Simulation summary

compound  symmetry  functional  energy difference between the n-type and p-type doping limits [eV]
LiAuO2  P42/mmc  derived from HSE06, and from the study of doping limits (r2SCAN, against HSE06's band edges)  2.57
SrLaSbSe4  Pnma  derived from HSE06, and from the study of doping limits (r2SCAN+rVV10, against HSE06's band edges)  0.29